First-principles data

hybrid DFT (HSE06) predicts that near-interfacial V_O defect with one Cl atom added, a-SiO<sub>2</sub> on a-InGaZnO<sub>4</sub> (distance from interface 1 into the amorphous InGaZnO<sub>4</sub>: 0.8 Å) (remark: one site in one model; not checked against measurements) has a binding energy (positive if bound) relative to a free Cl atom (charge +1 before and after) of 4.34 eV.